- wurtzite GaN, complex formed by calcium incorporated on the gallium sublattice and aluminum incorporated on the gallium sublattice, charge +1, spin 1, about C1 symmetry, nucleus: Ga with 4 N at 1.92 to 1.96 Å, 1.96 Å from the atom with the most spin, mean of 2 alike: HSE06 (remark: the isotropic part lacks core polarization) ⁶⁹Ga A-tensor eigenvalue of least magnitude -48.8 MHz, intermediate-magnitude principal value of the ⁶⁹Ga hyperfine tensor -51.2 MHz, ⁶⁹Ga principal hyperfine coupling constant (largest in magnitude) -52.3 MHz
- β-Ga₂O₃ (C2/m), rhenium incorporated on the gallium sublattice, charge +2, spin 1, on the Ga site with 6 O at a mean 2.00 Å, about C1 symmetry, nucleus: Ga with 4 O at 1.81 to 1.90 Å, 3.42 Å from the atom with the most spin: HSE06 (remark: the isotropic part lacks core polarization) ⁶⁹Ga A-tensor eigenvalue of least magnitude 14.9 MHz, intermediate-magnitude principal value of the ⁶⁹Ga hyperfine tensor 15.0 MHz, ⁶⁹Ga principal hyperfine coupling constant (largest in magnitude) 19.9 MHz